First-principles data

At the PBEsol on rescaled RPBE geometries level, B at an interstitial site in cobalt in P63/mmc (ferromagnetic, under 1 bar each of B2H6 and H2, if no compound forms) (remark: the same calculation in RPBE missed its lab check on heats of solution; beyond the dilute limit, so only a formal value) shows a log10 of the equilibrium concentration of dissolved B in atoms per host atom at 100 °C of -1.8, a log10 of the equilibrium concentration of dissolved B in atoms per host atom at 400 °C of 1.2 and a log10 of the equilibrium concentration of dissolved B in atoms per host atom at 800 °C of 2.7.